First-principles data

At the rev-vdW-DF2 on r2SCAN+rVV10 geometries level, single Pd atom on suspended 1H-MoS2 monolayer with a nearest opposite-face pair of S vacancies at 6% biaxial tension (remark: the same calculation in r2SCAN+rVV10 missed its lab check) shows a binding energy at the most stable site, relative to the free atom (positive = bound) of 4.40 eV, an energy at the penetration transition state, referenced to the free atom of -4.03 eV, a most favourable site energy, adatom on the perfect sheet taken as zero of -1.72 eV and an energy relative to an adatom on the pristine sheet at the transition state for passing through of -1.35 eV.

According to PBEsol on HSE06 geometries, N on O's site next to a vacancy of Al in α-Al2O3 (space group R-3c) (charge -3, spin 1/2, about C1 symmetry, nucleus: O with 4 Al at 1.84 to 1.99 Å, 2.62 Å from the atom with the most spin) has an isotropic ¹⁷O HFCC of -13.8 MHz, a ¹⁷O anisotropic hfi parameter (A∥ − a)/2 of -8.46 MHz, a CQ(¹⁷O) of 1.99 MHz and a ∫(ρ↑ − ρ↓) dV over the atom's Voronoi cell of 0.051 electrons.

At the RPBE//rev-vdW-DF2 level, NH/ScSi(010) (Sc/Si-terminated, axis convention c < a < b) (remark: the same calculation in rev-vdW-DF2 missed its lab check; the program warned about an electronic state) shows a formation energy w.r.t. NH3(g) + H2(g) of -0.01 eV.

According to harmonic transition-state theory on r2SCAN+rVV10//rev-vdW-DF2, the surface reaction NH3(ads) + I(ads) → NH2(ads) + HI(ads) on Al/Rh-terminated RhAl(110) (remark: the same calculation in rev-vdW-DF2 missed its lab check on barriers) has a log10 of the forward rate coefficient in s⁻¹ per surface site at 200 °C, for unit coverages of the reactants of -6.7, a log10 of the forward rate coefficient in s⁻¹ per surface site at 300 °C, for unit coverages of the reactants of -3.5, a log10 of the forward rate coefficient in s⁻¹ per surface site at 400 °C, for unit coverages of the reactants of -1.2 and a 300 °C reverse rate constant per site at unit coverages, log10(k/s⁻¹) of 12.0.